{"compound": "(11-20) BaPtSrZn surface", "space_group": "R3m, #160", "system": "8.9 Å film", "method": "DFT-HSE06", "theoretical band-gap energy [eV]": 0.0}
{"compound": "Ag₂AuSn", "space_group": "I-4m2, #119", "system": "Cu replacing Au, 1 in 8", "method": "DFT-r2SCAN", "unit-cell edge length a [Å]": 4.359, "c [Å]": 7.887, "mean distance between the dopant and its 12 nearest neighbours [Å]": 2.937, "change in cell volume per atom [%]": -1.000}
{"compound": "Sc2GeTe", "space_group": "R-3m", "method": "DFT-r2SCAN", "unit-cell edge length a [Å]": 4.012, "c [Å]": 20.13}
{"compound": "D022 tantalum trialuminide", "system": "Mg replacing Al (site 1 of 2), 1 in 27", "method": "PET-MAD-S 1.6 (machine-learned potential)", "ΔE_sub [eV]": 0.9}
{"compound": "Bi₂O₆S", "space_group": "C2/c, #15", "system": "H replacing O (site 1 of 3), 4.17% H", "method": "vdW-DF-C09", "M_tot per cell [μ_B]": 1, "largest local spin magnetic moment μ_spin [μ_B]": 0.596}
{"compound": "Ag₃F₁₂Sb", "space_group": "P-1, #2", "method": "MS-PBEl", "theoretical largest energy gap near the Fermi level [eV]": 1.460, "theoretical energy gap between occupied and unoccupied states [eV]": 0.025}
{"compound": "Nb₇Ti", "space_group": "I4/mmm, #139", "system": "Sn replacing Nb (site 2 of 3), 1 in 28", "method": "DFT-r2SCAN", "density of states within about 0.4 eV of the Fermi energy [states/eV per atom]": 1.294}
{"compound": "CdIrRhAl", "space_group": "F-43m", "method": "DFT-r2SCAN", "theoretical band-gap energy [eV]": 0.0}
{"compound": "CoRu₄", "system": "(0001) surface slab, about 11 Å thick ({111} on the underlying cubic axes), with Ir for the outermost Ru", "method": "DFT-PBEsol", "remark": "doubtful", "magnetization M [μB per atom]": 0.3}
{"compound": "(100) C₅Ta₃V₂ surface", "space_group": "C2/m, #12", "system": "8.9 Å film", "method": "DFT-HSE06", "work function φ [eV]": 4.1}
{"compound": "(110) GaIr₂Ti₈ surface", "space_group": "C2/m, #12", "system": "8.2 Å film", "method": "r2SCAN-L", "density of states within about 0.2 eV of the Fermi energy [states/eV per atom]": 1.114}
{"compound": "(100) TaTiW₄ surface", "space_group": "Cmmm, #65", "system": "8.9 Å film", "method": "TM", "remark": "doubtful: it includes the strain energy of another functional's geometry", "surface formation energy [J/m2]": 3.4}
{"compound": "palladium silicide", "space_group": "P31m, #157", "system": "Pt replacing Pd (4-fold site), 1 in 18", "method": "DFT-r2SCAN", "unit-cell edge length a [Å]": 6.456, "c [Å]": 3.531, "mean distance between the dopant and its 4 nearest neighbours [Å]": 2.417, "change in cell volume per atom [%]": 0.220}
{"compound": "Au₂Nb", "space_group": "I4/mmm, #139", "system": "neutral Au-on-Nb antisite, 27-atom cell", "method": "DFT-r2SCAN", "mean outward relaxation of the nearest neighbours around the defect [Å]": 0.018, "displacement d_max of the most displaced host atom [Å]": 0.030}
{"compound": "GePdS₃", "system": "Au replacing Pd in a sheet, 1 in 4", "method": "DFT (LDA)", "remark": "doubtful", "work function φ [eV]": 5.2}
{"compound": "(010) Ag₃Al₂Au₈ surface", "space_group": "Cmmm, #65", "system": "7.5 Å film", "method": "DFT-r2SCAN", "theoretical band-gap energy [eV]": 0.0}